Within r²SCAN, AuAl2 in Fm-3m (fluorite-type structure, in tension along [111], other stresses relaxed) is found to have a shortest Au–Al bond length at peak stress among bonds present in the unstrained crystal of 2.62 Å, a maximum Au–Al bond length at peak stress (bonds as defined in the unstrained crystal) of 3.05 Å, a minimum Al–Al distance at maximum stress among atoms that are neighbors in the unstrained crystal of 2.97 Å and a largest separation of initially neighboring aluminum atoms at the highest stress reached of 3.34 Å.